Crystal & System & Method & Remark & Energy of the transition state relative to the gas-phase reactant [eV] \\
\hline
elementary step HCOOH* → COOH* + H* on (CH3)3CN-covered Mo(110) with 1.7 preadsorbed (CH3)3CN per nm² & 1.75 nm² surface supercell & rev-vdW-DF2 & this method missed its lab check on clean surfaces' barriers; any barrier to entering the layer is left out & -1.38 \\
reaction Ru(acac)2(CO)2* → Ru(CH3C(O)CHC(CH2)O)(acac)(CO)2* + H* on Ru(0001) predosed with 5.0 O per nm² & 1.59 nm² cell, acac: acetylacetonate & r2SCAN+rVV10//rev-vdW-DF2 & the same calculation in rev-vdW-DF2 missed its lab check on clean surfaces' barriers; any barrier to entering the layer is left out & -3.25 \\
bond cleavage in HCOOH* yielding CHOH* and O* on the (111) facet of Rh after preadsorption of 1.9 C5H4Et per nm² & 1.57 nm² surface supercell & optB88-vdW//rev-vdW-DF2 & the same calculation in rev-vdW-DF2 missed its lab check on clean surfaces' barriers; any barrier to entering the layer is left out & 0.17 \\